KScGeBr3Cl3 in P1 | LAK (remark: doubtful: it includes the strain energy of another functional's geometry) | ΔHf -1.8 eV per atom